r2SCAN run on K₃YU₂O₉ (P3̄m1) finished: n(U 5f) per atom summed over filled states = 2.5, occupied U 5f band center relative to the valence band maximum = -1.81 eV, n(O 2p) per atom summed over filled states = 4.7, occupied O 2p band center relative to the valence band maximum = -1.79 eV
r2SCAN+U run on FeSc₂SnO₆ (P1) finished: n(Fe 3d) per atom summed over filled states = 6.2, occupied Fe 3d band center relative to the valence band maximum = -3.39 eV, n(Sc 3d) per atom summed over filled states = 1.2, occupied Sc 3d band center relative to the valence band maximum = -4.29 eV, n(Sn 5s) per atom summed over filled states = 0.6, occupied Sn 5s band center relative to the valence band maximum = -7.95 eV
r2SCAN+U run on PbNi(SeO₃)₂ (Cmc2₁) finished: n(Pb 6s) per atom summed over filled states = 1.9, occupied Pb 6s band center relative to the valence band maximum = -5.44 eV, n(Pb 6p) per atom summed over filled states = 0.9, occupied Pb 6p band center relative to the valence band maximum = -3.07 eV, n(Ni 3d) per atom summed over filled states = 8.2, occupied Ni 3d band center relative to the valence band maximum = -2.47 eV
r2SCAN+rVV10 run on C₅H₁₁N₃S (P2₁/c) finished: n(S 3p) per atom summed over filled states = 4.4, occupied S 3p band center relative to the valence band maximum = -1.28 eV
r2SCAN run on Zn₃SnF₈ (Cm) finished: n(F 2p) per atom summed over filled states = 5.7, occupied F 2p band center relative to the valence band maximum = -3.57 eV
r2SCAN run on ScAg₂Bi (P4/mmm) finished: n(Sc 3d) per atom summed over filled states = 1.9, scandium 3d band centre (filled states only, Fermi level at zero) = -2.02 eV, n(Ag 4d) per atom summed over filled states = 9.8, silver 4d band centre (filled states only, Fermi level at zero) = -4.90 eV, n(Bi 6s) per atom summed over filled states = 1.7, bismuth 6s band centre (filled states only, Fermi level at zero) = -11.59 eV
r2SCAN run on LaRhPdSn (P3̄m1) finished: n(Pd 4d) per atom summed over filled states = 9.3, palladium 4d band centre (filled states only, Fermi level at zero) = -3.21 eV, n(Sn 5s) per atom summed over filled states = 1.3, tin 5s band centre (filled states only, Fermi level at zero) = -8.01 eV, n(Sn 5p) per atom summed over filled states = 2.7, tin 5p band centre (filled states only, Fermi level at zero) = -3.04 eV
r2SCAN run on Ce₄RuPt₃ (Pmm2) finished: n(Ce 5d) per atom summed over filled states = 2.2, cerium 5d band centre (filled states only, Fermi level at zero) = -2.61 eV, n(Ce 4f) per atom summed over filled states = 1.1, cerium 4f band centre (filled states only, Fermi level at zero) = -0.75 eV, n(Ru 4d) per atom summed over filled states = 7.2, ruthenium 4d band centre (filled states only, Fermi level at zero) = -2.45 eV
r2SCAN run on BaPdPtGa₂ (I4̄m2) finished: n(Ga 4s) per atom summed over filled states = 1.4, gallium 4s band centre (filled states only, Fermi level at zero) = -6.38 eV, n(Ga 4p) per atom summed over filled states = 2.3, gallium 4p band centre (filled states only, Fermi level at zero) = -2.78 eV
r2SCAN+rVV10 run on Sn₂(BF₄)F₃ (Pnma) finished: n(Sn 5s) per atom summed over filled states = 1.7, occupied Sn 5s band center relative to the valence band maximum = -2.64 eV, n(Sn 5p) per atom summed over filled states = 0.8, occupied Sn 5p band center relative to the valence band maximum = -3.08 eV, n(B 2p) per atom summed over filled states = 0.8, occupied B 2p band center relative to the valence band maximum = -6.54 eV
r2SCAN run on BaScPt2Ga2 (P-3m1) finished: n(Ba 5p) per atom summed over filled states = 6.0, barium 5p band centre (filled states only, Fermi level at zero) = -13.67 eV, n(Sc 3d) per atom summed over filled states = 1.8, scandium 3d band centre (filled states only, Fermi level at zero) = -2.57 eV, n(Pt 5d) per atom summed over filled states = 9.0, platinum 5d band centre (filled states only, Fermi level at zero) = -3.41 eV
r2SCAN run on La2FeIr3As4 (P-4m2) finished: n(Ir 5d) per atom summed over filled states = 8.0, iridium 5d band centre (filled states only, Fermi level at zero) = -3.10 eV, n(As 4s) per atom summed over filled states = 1.5, arsenic 4s band centre (filled states only, Fermi level at zero) = -12.09 eV, n(As 4p) per atom summed over filled states = 3.5, arsenic 4p band centre (filled states only, Fermi level at zero) = -4.53 eV
r2SCAN run on Ba2Au4Ga3Ge (P-4m2) finished: n(Ba 5p) per atom summed over filled states = 6.0, barium 5p band centre (filled states only, Fermi level at zero) = -13.57 eV, n(Au 5d) per atom summed over filled states = 9.6, gold 5d band centre (filled states only, Fermi level at zero) = -4.95 eV, n(Ga 4s) per atom summed over filled states = 1.5, gallium 4s band centre (filled states only, Fermi level at zero) = -6.14 eV
r2SCAN run on MgCuAs (P4/nmm) finished: n(Cu 3d) per atom summed over filled states = 9.8, occupied Cu 3d band center relative to the valence band maximum = -3.74 eV, n(As 4s) per atom summed over filled states = 1.8, occupied As 4s band center relative to the valence band maximum = -11.99 eV, n(As 4p) per atom summed over filled states = 4.7, occupied As 4p band center relative to the valence band maximum = -4.06 eV
r2SCAN run on SrLa₅Mg₄ (P4/mmm) finished: n(La 5d) per atom summed over filled states = 2.7, lanthanum 5d band centre (filled states only, Fermi level at zero) = -1.00 eV, n(La 4f) per atom summed over filled states = 0.1, lanthanum 4f band centre (filled states only, Fermi level at zero) = -0.60 eV
r2SCAN run on Ti9Cr4Ni (P63/mmc) finished: n(Ti 3d) per atom summed over filled states = 2.9, titanium 3d band centre (filled states only, Fermi level at zero) = -1.36 eV, n(Cr 3d) per atom summed over filled states = 5.2, chromium 3d band centre (filled states only, Fermi level at zero) = -1.79 eV, n(Ni 3d) per atom summed over filled states = 8.8, nickel 3d band centre (filled states only, Fermi level at zero) = -3.00 eV
r2SCAN run on EuHg3 (P63/mmc) finished: n(Eu 5d) per atom summed over filled states = 2.2, europium 5d band centre (filled states only, Fermi level at zero) = -2.89 eV, n(Eu 4f) per atom summed over filled states = 6.9, europium 4f band centre (filled states only, Fermi level at zero) = -0.51 eV, n(Hg 5d) per atom summed over filled states = 9.9, mercury 5d band centre (filled states only, Fermi level at zero) = -7.63 eV
r2SCAN+U run on Ba2Mn2F11 (P32) finished: n(Ba 5p) per atom summed over filled states = 6.0, occupied Ba 5p band center relative to the valence band maximum = -10.09 eV, n(Mn 3d) per atom summed over filled states = 4.7, occupied Mn 3d band center relative to the valence band maximum = -4.34 eV, n(F 2p) per atom summed over filled states = 5.7, occupied F 2p band center relative to the valence band maximum = -3.46 eV
r2SCAN run on LiSr2PtN2 (Pmmm) finished: n(Pt 5d) per atom summed over filled states = 8.6, platinum 5d band centre (filled states only, Fermi level at zero) = -3.97 eV, n(N 2p) per atom summed over filled states = 4.6, nitrogen 2p band centre (filled states only, Fermi level at zero) = -2.90 eV
r2SCAN run on IrInGa (P6̄2m) finished: n(Ga 4s) per atom summed over filled states = 1.1, gallium 4s band centre (filled states only, Fermi level at zero) = -6.81 eV, n(Ga 4p) per atom summed over filled states = 2.0, gallium 4p band centre (filled states only, Fermi level at zero) = -4.21 eV
r2SCAN+U run on Co₂MnFe₃(PO₄)₆ (R3) finished: n(P 3p) per atom summed over filled states = 1.0, occupied P 3p band center relative to the valence band maximum = -5.25 eV, n(O 2p) per atom summed over filled states = 5.1, occupied O 2p band center relative to the valence band maximum = -3.06 eV
r2SCAN+U run on In3NpCl6 (P21/c) finished: n(In 5s) per atom summed over filled states = 1.9, occupied In 5s band center relative to the valence band maximum = -2.65 eV, n(In 5p) per atom summed over filled states = 0.7, n(Np 6d) per atom summed over filled states = 1.6, n(Np 5f) per atom summed over filled states = 4.2, occupied Np 5f band center relative to the valence band maximum = -0.33 eV
r2SCAN run on Ac₃BiSn₄O₁₄ (R3̄m) finished: n(Bi 6s) per atom summed over filled states = 1.8, occupied Bi 6s band center relative to the valence band maximum = -7.62 eV, n(Bi 6p) per atom summed over filled states = 1.3, occupied Bi 6p band center relative to the valence band maximum = -3.08 eV, n(Ac 6d) per atom summed over filled states = 1.0, occupied Ac 6d band center relative to the valence band maximum = -2.27 eV
r2SCAN run on Ce₂Fe₁₇H₃ (R3̄m) finished: n(H 1s) per atom summed over filled states = 1.2, hydrogen 1s band centre (filled states only, Fermi level at zero) = -6.64 eV